Computed values

(001) triclinic Ni8SnAs2 surface (space group P-1, #2), 12.0 Å film | r2SCAN | electron work function: 4.83 eV
(11-20) trigonal La2Ag2SiSn surface (space group P3m1, #156), 7.0 Å film | SG4 | electron work function: 3.69 eV